First-principles data

orthorhombic ordered Hf0.5Zr0.5N in Pmmn, (001) in-plane biaxial strain of +1% / DFT-PBE / atomic volume 12.1 Å3/atom